We ran r2SCAN+rVV10 on a two-dimensional (2D) nanosheet of CaGe<sub>2</sub>P<sub>2</sub> (No. 166) (number of layers: 1) and found that its E<sub>form</sub> is -0.39 eV atom⁻¹.